Computed values

Compound; Case; Method; Remark; Result
amorphous SiO2 with 4.1 OH per nm²; "HfCl4 adsorbed on a full inhibitor layer of phenylphosphonic acid (bound by PhPO3H2 + OH* → PC6H6O3* + H2O; 3.4 per nm²), less one molecule per cell,, 1.45 nm² cell, gas at 10 Pa"; transition-state theory on r2SCAN+rVV10; "not checked against measurements; one patch of a glass that a learned potential made; the slab has a lower form; with estimated vibrations"; log10 of the equilibrium fractional coverage by the intact molecule, ignoring reactions (250 °C) 0.0
clean (0001) facet of Ru; "reaction Cu(hfac)2 → Cu(hfac)* + hfac* (Cu(hfac)2 = bis(hexafluoroacetylacetonato)copper) at a full inhibitor layer of aniline (bound by aniline → C6H6N* + ½ H2; 1.9 per nm²), 1.57 nm² supercell"; rev-vdW-DF2//r2SCAN+rVV10; "not checked against measurements; from a constrained structure, not a true saddle"; "transition-state energy (relative to the separated reactants) -2.08 eV; shift of the transition-state energy by the inhibitor (inhibited less uninhibited surface, each at its best site) 1.69 eV"
hydroxylated m-HfO2(-111) (2.3 terminal OH/nm², 2.3 bridging OH/nm²); inhibitor layer of (dimethylamino)trimethylsilane (bound by SiMe3(NMe2) + H* → SiC3H9* + C2H7N), 1.31 nm² supercell; ωB97M-V//r2SCAN+rVV10; r2SCAN+rVV10 missed its lab check on layers' densities and losses; saturation coverage (until sites run out or further molecules gain over 0.5 eV less than the first) 3.1 molecules per nm²
bare WC(0001) with W termination; inhibitor layer of (dimethylamino)trimethylsilane (bound by SiMe3(NMe2) → SiC4H12N* + CH3*), 0.88 nm² supercell; optB88-vdW//r2SCAN+rVV10; "r2SCAN+rVV10 missed its lab check on layers' densities and losses; another form of the layer is likelier; sensitive to the site; this form may be reached only by further steps"; saturation coverage (until sites run out or further molecules gain over 1.0 eV less than the first) 1.1 molecules per nm²
clean (111) facet of Pt; "reaction MoCl5 → MoCl4* + Cl* at a full inhibitor layer of pyridine (bound by pyridine → C5H4N* + ½ H2; 4.2 per nm²), 1.67 nm² supercell"; optB88-vdW//r2SCAN+rVV10; "not checked against measurements; the adsorbed precursor is ionized, so this holds only at about one per cell"; activation barrier (from the adsorbed state) 1.24 eV
clean NiSi(010) facet (space group No. 62 in the Pnma setting, shortest lattice vector b); "reaction HfCp(NMe2)3 → Hf(NMe2)3* + C5H5* (with further changes of bonds; HfCp(NMe2)3 = (cyclopentadienyl)tris(dimethylamido)hafnium), 1.13 nm² supercell"; RPBE//r2SCAN+rVV10; "r2SCAN+rVV10 missed its lab check on barriers; a lower path may exist; crowded by its periodic images; other bonds change too; the slab has a lower form"; "activation barrier (from the adsorbed state) 1.38 eV; transition-state energy (relative to the separated reactants) 2.26 eV"
bare W(110); "(cyclopentadienyl)tris(dimethylamido)hafnium adsorbed on a full inhibitor layer of 1-octanethiol (bound by OctSH → C8H17S* + ½ H2; 6.1 per nm²), less one molecule per cell,, 1.48 nm² cell"; optB88-vdW//r2SCAN+rVV10; not checked against measurements; molecular adsorption energy (negative if bound) -0.81 eV
hydroxylated monoclinic ZrO2(-111) facet bearing 4.5 bridging OH groups per square nanometer; "reaction O-H* + MoCl5 → O-MoCl4* + HCl at a full inhibitor layer of butanal (bound by butanal + H* → C4H9O*; 3.0 per nm²), less one molecule per cell,, 1.33 nm² supercell"; rev-vdW-DF2//r2SCAN+rVV10; not checked against measurements; "transition-state energy (relative to the separated reactants) -0.71 eV; activation barrier (from the adsorbed state) 0.61 eV; shift of the transition-state energy by the inhibitor (inhibited less uninhibited surface, each at its best site) 0.99 eV; reaction energy (from the separated reactants to the adsorbed products) -1.56 eV; reaction energy (from the separated reactants to the separated products) -1.28 eV"
amorphous MoO3 with 4.1 OH per nm² (a model of molybdenum's native oxide), carrying the product of O-H* + Mo(NtBu)2(NMe2)2 → O-Mo(NtBu)2(NMe2)* + HNMe2; H2 adsorbed, 1.46 nm² supercell, gas pressure 10 Pa; transition-state theory on optB88-vdW//r2SCAN+rVV10; "not checked against measurements; one patch of a glass that a learned potential made"; log10 of the equilibrium fractional coverage by the intact molecule, ignoring reactions (250 °C) -7.3
clean (110) facet of Ta; reaction Ru(EtCp)2 → Ru(EtCp)* + EtCp* (Ru(EtCp)2 = bis(ethylcyclopentadienyl)ruthenium), 1.23 nm² supercell, gas pressure 10 Pa; transition-state theory on optB88-vdW//r2SCAN+rVV10; "r2SCAN+rVV10 missed its lab check on sticking probabilities; a higher saddle may lie on the way"; "log10 of the reverse rate constant in s⁻¹ (250 °C) -1.0; log10 of the reaction probability per collision (250 °C) 0.0"
bare Cu(111); "(cyclopentadienyl)tris(dimethylamido)hafnium adsorbed on a full inhibitor layer of thiophene (bound by thiophene → C4H3S* + ½ H2; 4.7 per nm²), 1.48 nm² cell"; r2SCAN+rVV10; -; "shortest distance from the molecule's H to an inhibitor's H 2.24 Å; height of the precursor's Hf above the undisturbed layer's top heavy atom 3.7 Å; net Bader charge of the adsorbed molecule -0.01 e"
Si(100)-(2×1) with one Si–NH2 and one Si–H per dimer and all Si–NH2 sites along the same edge of the row; tricarbonyl(trimethylenemethane)ruthenium adsorbed, 1.18 nm² supercell; r2SCAN+rVV10; not checked against measurements; molecular adsorption energy (negative if bound) -0.50 eV
clean TiN(100) surface; "reaction [I]* + Ru(EtCp)2 → EtCp* + [I]Ru(EtCp) (Ru(EtCp)2 = bis(ethylcyclopentadienyl)ruthenium) at a full inhibitor layer of iodoethane (bound by EtI → C2H5* + I*; 1.7 per nm²), 1.78 nm² supercell"; rev-vdW-DF2//r2SCAN+rVV10; not checked against measurements; reaction energy (from the separated reactants to the separated products) 1.99 eV
Co(0001) with 1 ML of H in fcc hollow sites; reaction MoCl5 → MoCl4* + Cl*, 0.84 nm² supercell; optB88-vdW//r2SCAN+rVV10; "r2SCAN+rVV10 missed its lab check on barriers; the saddle may be that of another motion"; transition-state energy (relative to the separated reactants) 0.03 eV
bare C54-phase TiSi2(001); reaction Hf(MeCp)2Me(OMe) → Hf(MeCp)2Me* + OMe* (Hf(MeCp)2Me(OMe) = methoxo(methyl)bis(methylcyclopentadienyl)hafnium), 1.57 nm² supercell; optB88-vdW//r2SCAN+rVV10; "r2SCAN+rVV10 missed its lab check on barriers; a lower, reacted state exists; the saddle may be that of another motion; the slab has a lower form"; activation barrier (from the adsorbed state) 0.24 eV
clean (111) facet of Rh; "reaction [C6H6N]* + Ru(tmm)(CO)3 → [C6H6N]Ru(tmm)(CO)2* + CO (Ru(tmm)(CO)3 = tricarbonyl(trimethylenemethane)ruthenium) at a full inhibitor layer of aniline (bound by aniline → C6H6N* + ½ H2; 3.0 per nm²), less one molecule per cell,, 0.99 nm² supercell, gas pressure 10 Pa"; transition-state theory on rev-vdW-DF2//r2SCAN+rVV10; "not checked against measurements; from a constrained structure, not a true saddle; its electronic state is in doubt; r2SCAN+rVV10's magnetism here may be an artefact; the product can fall back, so it assumes a further step that takes 1 s; with estimated vibrations"; "log10 of the net rate per site in s⁻¹, ignoring competing reactions (150 °C) 0.5; log10 of the net rate per site in s⁻¹, ignoring competing reactions (250 °C) -0.9; log10 of the net rate per site in s⁻¹, ignoring competing reactions (350 °C) -2.3"